near-interface H interstitial at Al2SiO5 on GaN(0001), 2.4 Å into the GaN from interface 2, the N face, (000-1), of GaN against Al2SiO5, bonded to 1 Ga + 1 N at charge +1, bonded to 2 Ga at charge -1 | hybrid DFT (HSE06) (remark: one site in one model) | net spin moment (charge state 0) 1 μB | intrinsic atomic orbital (IAO) charge of the H atom (charge state 0) 0.06 e | largest Hirshfeld spin of one atom, on H (charge state 0) 0.34 μB
defect complex of Fe_In and H near the interface of amorphous HfO2 on amorphous In2O3, within non-crystalline In2O3, 3.0 Å from interface no. 1 | hybrid DFT (HSE06) (remark: one site in one model) | net spin moment (charge state +4) 4 μB | largest Hirshfeld spin of one atom, on Fe (charge state +4) 3.54 μB
near-interfacial oxygen vacancy in the GeO2/Ge(001) system, d = 0.9 Å from interface 2 into a-GeO2, local coordination 2 × Ge | hybrid DFT (HSE06) (remark: one site in one model) | net spin moment (charge state 0) 0.00 μB | shortest distance across the vacancy, Ge-Ge (charge state 0) 2.55 Å
V_O near the SiO2/relaxed Si0.75Ge0.25(001) interface, d = 3.1 Å from interface 1 into a-SiO2, local coordination 2 × Si | hybrid DFT (HSE06) (remark: one site in one model) | net spin moment (charge state +2) 0.00 μB | shortest distance across the vacancy, Si-Si (charge state +2) 4.85 Å
near-interfacial In_i defect in an a-HfO2/a-InGaZn4O7 stack, 2.7 Å into the amorphous HfO2 from interface 1, bonded to 5 O at charge +3, bonded to 2 Hf + 3 O at charge +1 | hybrid DFT (HSE06) (remark: one site in one model) | net spin moment (charge state +3) 0.00 μB | length of the In atom's shortest bond, to O (charge state +3) 2.028 Å | intrinsic atomic orbital (IAO) charge of the In atom (charge state +3) 1.12 e
missing oxygen atom near the interface of o-HfO2(100) on a-SiO2, interface 2, 0.4 Å deep in orthorhombic HfO2, Hf coordination 2 | hybrid DFT (HSE06) (remark: one site in one model) | net spin moment (charge state -2) 0.00 μB | shortest distance across the vacancy, Hf-Hf (charge state -2) 3.01 Å
Si-rich a-SiN:H (13% H) containing one added Ti atom, charge q = 0, average of all cells | DFT (r2SCAN) (remark: the glass is a bond-switching model) | net spin moment (at the start of migration) 1 μB | distance from Ti to its nearest atom (at the start of migration) 1.89 Å | strain energy of the glass (at the start of migration) 6.12 eV
a Si vacancy near the interface of Al2O3 on 4H-SiC(0001), 0.8 Å into the 4H-SiC from interface 1, the Si face, (0001), of 4H-SiC against Al2O3, at a site bonded to 3 C + 1 O | hybrid DFT (HSE06) (remark: one site in one model; the defect moves or rebonds away from this site) | net spin moment (charge state +1) 1 μB | shortest distance across the vacancy, O-C (charge state +1) 1.28 Å | largest Hirshfeld spin of one atom, on Si (charge state +1) 0.39 μB